DFT results

Formula & Space group & Case & Method & Remark & Result \\
\hline
In4NP2Sb & P-4m2 & - & r²SCAN & - & volume 24.7 Å³ per atom \\
Al2AsP & #115 & - & GFN1-xTB (tight binding) & - & volume 21.4 Å³ per atom \\
HgSe2 & #205 & - & PBE & - & volume 27.0 Å³ per atom \\
GaS & - & atomically thin sheet & PET-OMAD-S (machine-learned potential) & without LO-TO splitting & highest zone-center phonon frequency 355 cm⁻¹ \\